Computed values

Formula; Symmetry; measured; Method; DMC atomization energy per atom [eV/atom]
C6H5N3; P2_1/c; -; diffusion Monte Carlo on cohesion (with LDA's fixed nodes); 5.09
AlAsO3; R-3; -; diffusion Monte Carlo on cohesion (with LDA's fixed nodes); 5.30
rock-salt ZnO; -; ZnO (P63mc): cohesive energy 728.18 kJ/mol (standard enthalpy of atomisation at 298 K); diffusion Monte Carlo on cohesion (with LDA's fixed nodes); 3.69
Ca2AsI; R-3m; -; diffusion Monte Carlo on cohesion (with LDA's fixed nodes); 3.62
CsS3Br2; P-1; -; diffusion Monte Carlo on cohesion (with LDA's fixed nodes); 2.69
Si2ON2; Cmc21; -; diffusion Monte Carlo on cohesion (with LDA's fixed nodes); 6.255
brownmillerite-type Ca2Al2O5; -; -; diffusion Monte Carlo on cohesion (with LDA's fixed nodes); 6.05
Ba(PF6)2; P-4m2; -; diffusion Monte Carlo on cohesion (with LDA's fixed nodes); 4.41
LiMgSbO4; Imma; -; diffusion Monte Carlo on cohesion (with LDA's fixed nodes); 4.64
LiMgAlF6; P321; -; diffusion Monte Carlo on cohesion (with LDA's fixed nodes); 5.10
rock-salt NaCl; Fm-3m; cohesive energy 153 kcal/mol (six-coordinate structure); diffusion Monte Carlo on cohesion (with LDA's fixed nodes); 3.34
Ba2SeO5; I4mm; -; diffusion Monte Carlo on cohesion (with LDA's fixed nodes); 4.58
NaCaCl3; R-3; -; diffusion Monte Carlo on cohesion (with LDA's fixed nodes); 3.87
AlI3; C2/m; AlI3 (P21/c): cohesive energy 209 kcal/mol (298 K); diffusion Monte Carlo on cohesion (with LDA's fixed nodes); 2.69
gamma-eucryptite (LiAlSiO4); Pc; -; diffusion Monte Carlo on cohesion (with LDA's fixed nodes); 6.062
LiSb3O4Cl2; Amm2; -; diffusion Monte Carlo on cohesion (with LDA's fixed nodes); 3.82
Y3AlO6; Cmc2_1; -; diffusion Monte Carlo on cohesion (with LDA's fixed nodes); 7.18
Cs2MgH4; I4/mmm; -; diffusion Monte Carlo on cohesion (with LDA's fixed nodes); 2.13
CaSb2F8; C2/m; -; diffusion Monte Carlo on cohesion (with LDA's fixed nodes); 4.21
rock-salt BaSe; Fm-3m; cohesive energy 191 kcal/mol (298 K); diffusion Monte Carlo on cohesion (with LDA's fixed nodes); 4.65
Ba4P2O; Cmce; -; diffusion Monte Carlo on cohesion (with LDA's fixed nodes); 4.04
AgGa3As2Se2; P-4m2; -; diffusion Monte Carlo on cohesion (with LDA's fixed nodes); 3.32
BaS2; C2/c; -; diffusion Monte Carlo on cohesion (with LDA's fixed nodes); 4.24
ordered CaTe0.8S0.2; Immm; -; diffusion Monte Carlo on cohesion (with LDA's fixed nodes); 4.17